| formula | symmetry | case | method | remark | defect formation energy [eV] |
|---|---|---|---|---|---|
| ordered Zr0.25Ti0.75O2 | P2 | point defect V_Ti^0 (site 1 of 3), 24-atom simulation cell, with respect to the elemental phases | r²SCAN | - | 16.3 |
| ordered CdS0.5Se0.5 | P3m1 | point defect V_Cd^0 (next to 3 S and 1 Se), 32-atom simulation cell, with respect to the elemental phases | PBEsol | - | 3.7 |
| ordered Sn0.1Si0.9 | Cm | point defect Sn_Si^0 (site 6 of 9), Si-rich limit, 30-atom supercell | PBE | - | -0.3 |
| iron selenide | P4/nmm | point defect V_Fe^0, -1.5% biaxial (001) strain, 32-atom supercell, Se-rich conditions | rev-vdW-DF2 | doubtful: the cells may be in different spin or electronic states, so their differences needn't come from the stated change | 0.0 |
| TaNbN2 | P-6m2 | neutral Nb vacancy, 36-atom cell, from the pure elements | MACE-MPA-0 (machine-learned potential) | - | 2.2 |
| WSeTe | Cm | neutral W vacancy (next to 2 Se and 4 Te), 24-atom cell, from the pure elements | rev-vdW-DF2 | doubtful: it includes the strain energy of another functional's geometry | 2.1 |
| ScInAlAs3 | P3m1 | neutral Al-on-As antisite (next to 3 In and 3 Sc), 24-atom cell, from the pure elements | PW91 | doubtful: it includes the strain energy of another functional's geometry | 2.1 |
| ordered In0.25Ga0.75P | R3m | point defect V_In^0, 32-atom simulation cell, with respect to the elemental phases | PET-OMat-S+D3(BJ) (machine-learned potential) | - | 3.4 |
| ordered ZnGa0.5Al1.5O4 | Cm | point defect V_O^0 (site 4 of 8), 28-atom simulation cell, with respect to the elemental phases | SevenNet-0 (machine-learned potential) | - | 4.0 |
| cobalt metavanadate | C2/m | point defect F_i^0, 27-atom simulation cell, with respect to the elemental phases | PBEsol | doubtful | -1.5 |
| SnSb2Te4 | R-3m | point defect V_Te^0 (3-fold site), 28-atom simulation cell, with respect to the elemental phases | PET-OMat-S (machine-learned potential) | doubtful: it includes the strain energy of another functional's geometry | 1.3 |
| MgGaN | P4/nmm | neutral H interstitial, 24-atom cell, from the pure elements | PET-OMat-S (machine-learned potential) | - | 0.2 |